Compound  Symmetry  Case  Theory  Remark  Result  measured
N-Nb<sub>2</sub>O<sub>5</sub>(001) slab  C2/m, No. 12  top layer 3 O, then O, 3 O and 4 Nb  r2SCAN meta-GGA  -  theoretical gap at face 2.02 eV  -
Mg<sub>2</sub>VN<sub>3</sub>  Cmc2<sub>1</sub>, No. 36  vanadium-on-magnesium antisite defect, in the growth regime where the defect forms most readily  r²SCAN with HSE06 band edges  further charges may be stable  formation energy with Fermi level at valence band top (charge +3) -3.69 eV; formation energy with Fermi level at valence band top (charge +2) -2.53 eV; formation energy with Fermi level at valence band top (charge +1) -0.90 eV  -
Ba3(VO)2(PO4)4  P-1  C on O's site, site 2i at 0.05 0.48 0.13, in equilibrium with the phases into which the crystal would decompose  r²SCAN with HSE06 band edges  further charges may be stable  formation energy with Fermi level in mid gap 4.88 eV  -
Hf<sub>2</sub>N<sub>2</sub>S  Immm, No. 71  phosphorus-on-sulfur substitution  HSE06 hybrid DFT  further charges may be stable  transition level above valence band (+1/-1) 0.85 eV; transition level below conduction band (+1/-1) 2.35 eV  -
4H-SiC  P6<sub>3</sub>mc, No. 186  scandium-on-silicon substitution next to the carbon self-interstitial  HSE06 hybrid DFT  Sc_Si–C_i(+3) can rearrange into a lower defect; Sc_Si–C_i(+3) may not be converged  binding energy (positive if they attract) (Fermi level at the valence band's top) 1.36 eV  -
ZnS  P3m1, No. 156  lithium-on-zinc substitution, Wyck. 1b, frac. coords. 1/3 2/3 0.13  DD-RSH-CAM  further charges may be stable  transition level above valence band (+1/0) 0.37 eV; transition level below conduction band (+1/0) 3.72 eV; transition level above valence band (0/-1) 0.60 eV; transition level below conduction band (0/-1) 3.50 eV  ZnS (phase not stated): defect level above the valence band = 150 meV (for Li, acceptor)
ZnBe<sub>2</sub>Se<sub>3</sub>  Cc, No. 9  hydrogen in an interstitial position  DD-RSH-CAM  -  transition level above valence band (+1/-1) 1.92 eV; transition level below conduction band (+1/-1) 2.06 eV  -
BaY<sub>2</sub>O<sub>4</sub>  Pnma, No. 62  potassium-on-barium substitution  r²SCAN with HSE06 band edges  -  emission width at 300 K (electron capture at charge 0) 0.66 eV  -